## Ta_Nb in the outermost atomic layer of Nb(110)
rev-vdW-DF2 results
remark: this method missed its lab check on pure metals
substitution energy (Ta taken from solid Ta, Nb returned to solid Nb): 0.15 eV
segregation energy (from the like site 4.6 Å deep, negative if this site is favored): 0.17 eV

## In in place of one Al atom in the top plane of the Al/Sc-terminated Al3Sc(111) surface
rev-vdW-DF2 results
remark: this method missed its lab check on pure metals
substitution energy (In taken from gaseous InH3 minus 3/2 H2, Al returned to solid Al): -2.29 eV
segregation energy (from the like site 4.9 Å deep, negative if this site is favored): -0.59 eV